Computed values

* gas-phase dissociation LaCl3(thf) → LaCl3 + THF, thf: tetrahydrofuran: r2SCAN-D4//ωB97X-D3(BJ) (remark: not checked against measurements) bond dissociation energy at 0 K 1.31 eV
* entrance-channel complex of the gas-phase RhF6 + Zn(C2H5)2 → Rh(C2H5)F5 + Zn(C2H5)F exchange reaction, spin multiplicity 4: r2SCAN-D4//ωB97X-D3(BJ) (remark: not checked against measurements) ΔH(298 K) relative to separated reactants -289.9 kJ mol⁻¹
* CF3COOH adsorbed on the clean m-HfO2(-111) surface, molecularly adsorbed at 0.76 per nm²: r2SCAN+rVV10 (remark: at best metastable, as a reacted form is lower in r2SCAN+rVV10; a bond of the surface opens) surface deformation energy 1.64 eV, distortion energy of the adsorbate, E_dist,ads 2.26 eV, adsorbate-surface interaction energy relative to the deformed fragments -6.22 eV, non-local dispersion part of the adsorption energy -0.38 eV
* amorphous InGaZnO4 surface carrying 6.9 × 10¹⁴ OH/cm², band of the O-H stretch of OH bonded to Ga (the lower in wavenumber of 2 such; one mode per cell) at the reacting site after the step O-GaMe2* + H2O → O-GaMe(OH)* + CH4 (earlier: GaMe3 binds at O-H and loses Me as CH4), cell area 1.2 nm²: GGA-PBEsol (remark: such values missed their lab check in r2SCAN+rVV10; one small patch, and a learned potential made the glass; the product may have lower forms) harmonic wavenumber 3613 cm⁻¹
* rutile GeO2 (space group P42/mnm), C on O's site, charge -1, 1 unpaired electron, no free-carrier scattering, 1e20 defects/cm³, averaged over directions: PBEsol (partly with r2SCAN force constants) + T-matrix and Boltzmann transport (remark: the same calculation in r2SCAN missed its lab check on dopants that give free carriers; the defect's scattering is probably a little low; leaves out scattering by the defect's spin or reorientation) κ_lat at 300 K with the defect modeled as a pure force-constant perturbation 41.0 W/m·K
* GaP (F-43m) with C on 6.25% of the Ga sites (1.5×10²¹ cm⁻³), periodic array of neutral dopants, at the undoped r2SCAN lattice, no spin-orbit coupling: r²SCAN (remark: not checked against measurements; the conduction band edge is ill-defined) ΔE of the lowest split CBM level (doped minus undoped) -0.472 eV, unfolding weight of the lowest-energy CBM sublevel 20 %, energy shift on doping of the second-lowest component of the split conduction band minimum -0.057 eV, spectral weight of the second-lowest level formed by splitting of the conduction band edge E_c 60 %, doping-induced shift of the third-lowest CBM sublevel 0.246 eV, share of spectral weight in the third-lowest sublevel of the split CBM 8 %
* amorphous GaZnO_x (Ga/Zn = 1/2), H on metal at an O vacancy holding one H (charge +1): LAK on r2SCAN geometries (remark: such values missed their lab check, which had only other elements; a learned potential made the glass; some sites include a lasting rearrangement of the glass) average absolute value of C_Q(²H) across 21 sites 0.068 MHz, unsigned quadrupolar coupling C_Q of the ²H nucleus, lowest value among 21 sites 0.038 MHz, magnitude of the ²H NQCC C_Q, highest of 21 sites 0.092 MHz, 1σ scatter of absolute ²H C_Q values over 21 sites 0.013 MHz, average absolute quadrupolar coupling constant C_Q of H-2, 13 sites bonded to 1 Ga and 1 Zn 0.069 MHz, mean absolute value of C_Q(H-2) over the 5 sites bonded to 2 Zn 0.056 MHz
* amorphous In-Ga oxide (In:Ga = 1:2), Ga atom (bonded to 4 O; to 5 O without the defect; 2.08 Å from the defect) at an O vacancy (charge +2; the missing O was bonded to 1 In and 2 Ga; nearest metals Ga at 2.1 Å, In at 2.1 Å, Ga at 2.2 Å, Ga at 2.6 Å and Ga at 3.4 Å): HSE06 on r2SCAN geometries (remark: such values missed their lab check; a learned potential made the glass) ⁷¹Ga quadrupole coupling C_Q (eQV_zz/h) 23.2 MHz
* 4H-silicon carbide, mercury-on-silicon substitution (HgSi), 4H polytype, charge +1, spin 3/2, on the hexagonal site of Si, about C3v symmetry, nucleus: Si with 4 C at 1.86 to 1.89 Å, 1.86 Å from the atom with the most spin, mean of 6 alike: PBEsol on HSE06 geometries site spin magnetisation (Voronoi-cell integration) 0.016 electrons
* TiAl3 (titanium trialuminide) (space group I4/mmm), phosphorus at an interstitial site (P_i), phosphorus in its most stable position, adjacent to 5 Al and 4 Ti, with off-site displacement of host Al: r²SCAN minimum P-Al distance 2.27 Å, minimum P-Ti distance 2.81 Å, P offset from the closest perfect-lattice Al position (a vacancy) 1.20 Å
* decomposition of adsorbed Ti(C6H6)2 to adsorbed Ti(C6H6) and adsorbed C6H6 on Si/Ti-terminated Ti5Si3(0001): harmonic transition-state theory on r2SCAN+rVV10//rev-vdW-DF2 (remark: the same calculation in rev-vdW-DF2 missed its lab check on barriers; run without spin, with rev-vdW-DF2's change with spin added) log10 of the forward rate coefficient in s⁻¹ at 200 °C 5.9, log10 of the forward rate coefficient in s⁻¹ at 300 °C 7.2, log10 of the forward rate coefficient in s⁻¹ at 400 °C 8.1, base-10 logarithm of the reactive sticking coefficient at 300 °C 0.0
* oxidative addition Mo(CH2CHCHCH2)2(g) + SiH2Cl2(g) → MoH(CH2CHCHCH2)2(SiHCl2)(g): ωB97X-D3(BJ) (remark: the bond is only partly broken in the product) Hirshfeld (stockholder) charge of molybdenum in the product 0.44 e
* the reaction Co(CH2CHCH2)(CO)3* + O* → Co(CH2CHCH)(CO)3* + OH* on Co(0001): harmonic transition-state theory on RPBE//rev-vdW-DF2 (remark: a ligand is bound by another atom than usual) log10 of the forward reaction rate per site in s⁻¹ at unit coverages and 200 °C 1.9, log10 of the forward reaction rate per site in s⁻¹ at unit coverages and 300 °C 3.9, log10 of the forward reaction rate per site in s⁻¹ at unit coverages and 400 °C 5.3
* CH3OH* dissociation into CH2OH* + H* on the Ru(0001) surface at an acac coverage of 2.5 nm⁻², 1.59 nm² cell, acac: acetylacetonate: optB88-vdW//rev-vdW-DF2 (remark: not checked against measurements) reaction energy relative to isolated adsorbed species, without coadsorbate interactions -0.01 eV
* amorphous 10:1:1 indium-gallium-zinc oxide, In atom (bonded to 6 O at 2.09 to 2.35 Å), defect-free, melt-quenched sample 6: HSE06 on r2SCAN geometries (remark: such values missed their lab check, which had only other elements; a learned potential made the glass) ¹¹⁵In quadrupolar coupling constant C_Q -187 MHz
* reaction Ir(cod)(Cp)* → Ir(cyclo[CCH2CH2CHCHCH2CH2CH])(Cp)* + H* on Ir(211) precovered with 5.5 H per nm², 1.82 nm² cell, cod: 1,5-cyclooctadiene: rev-vdW-DF2 (remark: this method missed its lab check on clean surfaces' barriers; an adsorbate's ring lies on the surface, and has nearly left its metal; the barrier may be far too high, as the path may not begin at the reactant's lowest pose) activation barrier relative to the adsorbed reactant 0.53 eV
* Ti substituting for Mo at the (103)[010] symmetric tilt grain boundary in C11b MoSi2, substituting on the most compressed Mo site, one solute atom per 0.99 nm²: r²SCAN (remark: not checked against measurements) energy of the segregated solute minus that of the solute on a substitutional site in bulk MoSi2 -0.11 eV
* the gas-phase insertion InCl3 + SiHCl → In(SiHCl2)Cl2: ωB97X-D3(BJ) ΔS of reaction at 1 bar and 298 K -154.2 J/(mol K), ΔZPE_rxn 10.9 kJ mol⁻¹
* H-terminated Si(110) (one H per surface Si atom), etch step (*Si)(*SiH)2SiH + Br(g) → (*Si)(*SiH)2Si• + HBr(g) (Br• taking H), 1.25 nm² surface cell: rev-vdW-DF2//r2SCAN+rVV10 (remark: not checked against measurements; without the halogen atom's spin-orbit coupling) energy of the separated products relative to the separated reactants -0.52 eV, reaction energy from separated reactants to adsorbed products -0.89 eV
* bixbyite indium oxide, hydrogen-nitrogen pair (H_i–N_O), total magnetic moment 1 μB for q = +3 and 0 μB for q = +2, metastable configuration at q = +2: r²SCAN (remark: it has rearranged away from the named sites; one charge is never the lowest (negative U); the pair isn't bound at some charges; such barriers missed their lab check, and real ones can be far lower) classical electron-capture energy barrier from the crossing of the configuration-coordinate curves, initial charge +3 0.00 eV, non-radiative electron-capture barrier by Marcus theory, starting from charge state +3 0.00 eV
* first transition state in the aqueous oxidation of the Ge-H bond of Ge(SiH3)2F-H (a cluster model of SiGe) by H2O2, 3 further explicit waters, etchant at 1 mol/L, multistep oxidation; at this point: Ge-O forms and 2 H transfers: B3LYP-D4/C-PCM magnitude of the imaginary wavenumber 440 cm⁻¹
* reaction Si2H6* → 2 SiH3* on Ni/Si-terminated NiSi(111) precovered with 6.9 Cl per nm², surface cell area 1.16 nm²: harmonic transition-state theory on RPBE//rev-vdW-DF2 (remark: the surface itself rearranges; the layer rearranges into a higher form than its reference, and a lower one may exist; only an estimate, as no saddle converged; the reactant is unbound in this method, so this means little) log10 of the forward rate coefficient in s⁻¹ at 200 °C -5.5, log10 of the forward rate coefficient in s⁻¹ at 300 °C -2.5, log10 of the forward rate coefficient in s⁻¹ at 400 °C -0.4
* α-cristobalite SiO2(101) with 4.9 single silanols per nm², reaction O-AlBr2* + NH3 → O-AlBr(NH2)* + HBr (co-reactant's ligand exchange; following O-H* + AlBr3 → O-AlBr2* + HBr; the grafted Al is bonded to one O and one OH of the surface), 1.63 nm² cell: RPBE//r2SCAN+rVV10 (remark: not checked against measurements) reaction energy at the best site found, after byproduct desorption and relative to the separated reactants 0.62 eV
* zinc-blende gallium phosphide (space group F-43m), zinc-on-gallium substitution (ZnGa), charge -1, atom: Ga with 4 P at 2.34 to 2.37 Å, 3.8 Å from the defect: HSE06 ΔSCF on r2SCAN geometries (remark: such values missed their lab check, which had only other elements; one k-point can split like atoms by about 0.3 eV) Ga 2p binding energy shift with respect to the pristine bulk -0.35 eV
* ordered Ga0.75Al0.25P (space group P-43m), hafnium-on-gallium substitution (HfGa), ordered phase of the alloy: r2SCAN with HSE06 band edges (remark: a further charge may be stable; this method missed its lab check) upper limit of the stable charge-state range 1 e, lowest stable charge state q 0.00 e
* wurtzite GaN (space group P63mc), Cd on Ga's site next to Mg on Ga's site, charge 0, spin 1, about Cs symmetry, nucleus: Ga with 4 N at 1.92 to 1.94 Å, 1.92 Å from the atom with the most spin, mean of 2 alike: HSE (remark: the isotropic part lacks core polarization) ⁶⁹Ga isotropic hyperfine coupling -50.1 MHz, b(⁶⁹Ga) (axial hf term, A∥ = a + 2b) -0.59 MHz
* diamond-cubic germanium (space group Fd-3m), sulfur-vacancy complex (VGe–SGe), most favourable atomic arrangement for each defect charge: r²SCAN Ω_rel for q = +1 with E_F at the valence-band maximum -14.4 Å³, relaxation volume for q = +1, E_F at the CBM -7.0 Å³, minimum dE_f/dε over defect orientations for biaxial tensile strain in the (001) plane, q = +1, E_F at the VBM 60 meV/%, upper bound over defect orientations of the formation energy change per unit tensile biaxial strain in the (001) plane, charge +1, Fermi level at VBM 132 meV/%, minimum ∂E_form/∂ε over orientations, uniaxial tension along [110] with lateral relaxation, charge state +1, Fermi level at E_v -21 meV/%, strain coefficient of the formation energy (tension positive) for uniaxial loading along [110] with free lateral relaxation, most positive over orientations, charge +1, Fermi level at E_V 151 meV/%
* clean In0.5Ga0.5As(110) surface, etch step CH3Cl(g) → CH3 (on 1 As) + Cl (on 1 In) (CH3Cl breaking its C-Cl bond), 1.46 nm² surface cell: transition-state theory on rev-vdW-DF2//r2SCAN+rVV10 (remark: not checked against measurements; the alloy is an ordered stand-in) log10 reaction rate (s⁻¹ per free site, from gas, 1 Torr, 25 °C) -0.4, log10 reaction rate (s⁻¹ per free site, from gas, 1 Torr, 250 °C) 0.7, log10 reaction rate (s⁻¹ per free site, from gas, 1 Torr, 600 °C) 1.5, log10 of the rate constant in s⁻¹ for passage from the adsorbed state through the TS at 25 °C 2.3, log10 of the rate constant in s⁻¹ for passage from the adsorbed state through the TS at 250 °C 6.4, log10 of the rate constant in s⁻¹ for passage from the adsorbed state through the TS at 600 °C 8.7
* amorphous SiO2 on amorphous InGaZnO4, added F atom (bonded to 1 Si at 1.61 Å; 0.4 Å into the amorphous InGaZnO4 from the interface) at an O vacancy with added H and F (charge +2; 0.3 Å into the amorphous InGaZnO4 from the interface) in a stack: PBEsol ΔSCF on HSE06 geometries (remark: atoms' shifts narrowly missed their lab check; one small model of the interface; includes a wider rearrangement of the stack) F 1s BE vs. amorphous InGaZnO4 VBM (calibrated to one measured line) 685.31 eV
* single F atom on freestanding graphene with one O-substituted nanopore (six-carbon ring removed, all 6 rim C atoms replaced), atom at the site where it lands: RPBE-D3(0) on r2SCAN+rVV10 geometries total spin magnetic moment 1 Bohr magnetons
* hydroxylated h-La2O3(0001) (10.0 OH nm⁻²), band of the Hf-O stretch of O bonded to Hf and three La (mixed with the La-O stretch of O bonded to Hf and three La; one mode per cell) at the reacting site after the step O-H* + HfCl4 → O-HfCl3* + HCl, cell area 1.2 nm²: GGA-PBEsol (remark: one of several forms of this termination; the product may have lower forms) mean length of the bonds involved in the stretch 1.958 Å
* monoclinic zirconia, rhodium-on-zirconium substitution (RhZr), charge 0, spin 1/2, about C1 symmetry, nucleus: Zr with 7 O at 2.07 to 2.27 Å, 3.61 Å from the atom with the most spin: DD-PBE0 on HSE06 geometries (remark: not checked against measurements) quadrupole interaction constant eQV_zz/h for zirconium-91 -20.5 MHz